Mo_Ta defect 1.3 Å beneath the Al-terminated (110) surface of Al3Ta | RPBE on rescaled rev-vdW-DF2 geometries (remark: the same calculation in rev-vdW-DF2 missed its lab check on pure metals) | energy to replace one tantalum atom with molybdenum using the elemental solids as reservoirs: 0.15 eV | solute segregation energy (zero at the corresponding site 4.0 Å deep, negative where this site is more stable): 0.16 eV
stepped Ir(211) with one Ir atom at a depth of 4.6 Å replaced by Sn | r2SCAN+rVV10 on rescaled rev-vdW-DF2 geometries (remark: the same calculation in rev-vdW-DF2 missed its lab check on pure metals) | substitutional defect formation energy with chemical potentials from solid α-Sn and solid Ir: 0.68 eV
Al/Ir-terminated IrAl(110) with one Al atom 2.2 Å below the surface replaced by Hf | r2SCAN+rVV10 on rescaled rev-vdW-DF2 geometries (remark: the same calculation in rev-vdW-DF2 missed its lab check on pure metals) | energy to replace one aluminum atom with hafnium using the elemental solids as reservoirs: -0.01 eV | solute segregation energy (zero at the corresponding site 4.4 Å deep, negative where this site is more stable): -0.38 eV
substitutional Sb at a site 2.3 Å below the Pt(111) surface | RPBE on rescaled rev-vdW-DF2 geometries (remark: the same calculation in rev-vdW-DF2 missed its lab check on pure metals) | E_subst for Sb replacing Pt, with μ(Sb) = E(SbH3, gas) − (3/2)E(H2, gas) and μ(Pt) = E(solid Pt) per atom: -1.96 eV | solute segregation energy (zero at the corresponding site 4.6 Å deep, negative where this site is more stable): -0.33 eV
substitutional Hf at a site 2.1 Å below the Mo(110) surface | BEEF-vdW on rescaled rev-vdW-DF2 geometries (remark: the same calculation in rev-vdW-DF2 missed its lab check on pure metals) | energy to replace one molybdenum atom with hafnium using the elemental solids as reservoirs: -0.40 eV | solute segregation energy (zero at the corresponding site 4.4 Å deep, negative where this site is more stable): 0.07 eV
Ni/Si-terminated NiSi(111) with one Ni atom 0.3 Å below the surface replaced by Cu, lattice constants ordered b < a < c | r2SCAN+rVV10 on rescaled rev-vdW-DF2 geometries (remark: the same calculation in rev-vdW-DF2 missed its lab check on pure metals) | E_f(Cu_Ni) vs. solid Cu and FM bulk Ni: 0.89 eV | solute segregation energy (zero at the corresponding site 4.0 Å deep, negative where this site is more stable): -0.40 eV
As in place of one Al atom in the top plane of the Al-terminated θ-CuAl2(001) surface | RPBE on rescaled rev-vdW-DF2 geometries (remark: the same calculation in rev-vdW-DF2 missed its lab check on pure metals) | E_subst for As replacing Al, with μ(As) = E(AsH3, gas) − (3/2)E(H2, gas) and μ(Al) = E(solid Al) per atom: -0.64 eV | solute segregation energy (zero at the corresponding site 4.7 Å deep, negative where this site is more stable): -0.86 eV
Ti in place of one N atom 4.8 Å below the N-terminated ε-TaN(10-11) surface, Ti relaxes off the site | BEEF-vdW on rescaled rev-vdW-DF2 geometries (remark: the same calculation in rev-vdW-DF2 missed its lab check on pure metals; metastable, as a structure with a displaced host atom lies over 1 eV lower) | substitution energy (Ti taken from solid Ti, N returned to gaseous NH3 minus 3/2 H2): 8.19 eV
Mo substituting for one Si atom at a depth of 4.5 Å in Si-terminated IrSi(011), lattice constants ordered b < a < c | r2SCAN+rVV10 on rescaled rev-vdW-DF2 geometries (remark: the same calculation in rev-vdW-DF2 missed its lab check on pure metals; a whole plane shifted sideways, so it may depend on the slab's size) | energy to replace one silicon atom with molybdenum using the elemental solids as reservoirs: 2.26 eV
substitutional Sb on the Si site 0.6 Å below the Ni-terminated δ-Ni2Si(100) surface, b < a < c setting, Sb relaxes off-site | r2SCAN+rVV10 on rescaled rev-vdW-DF2 geometries (remark: the same calculation in rev-vdW-DF2 missed its lab check on pure metals; the clean slab may be magnetic) | E_subst for Sb replacing Si, with μ(Sb) = E(SbH3, gas) − (3/2)E(H2, gas) and μ(Si) = E(solid Si) per atom: -1.50 eV
substitutional Ti at a site 4.6 Å below the Ta(110) surface | r2SCAN+rVV10 on rescaled rev-vdW-DF2 geometries (remark: the same calculation in rev-vdW-DF2 missed its lab check on pure metals) | energy to replace one tantalum atom with titanium using the elemental solids as reservoirs: 0.17 eV
O_Co defect 4.1 Å beneath the Al/Co-terminated (110) surface of CoAl, relaxed O position: off-site | RPBE on rescaled rev-vdW-DF2 geometries (remark: the same calculation in rev-vdW-DF2 missed its lab check on pure metals) | E_f(O_Co) referenced to H2O(g) − H2(g) and to FM bulk Co: 2.17 eV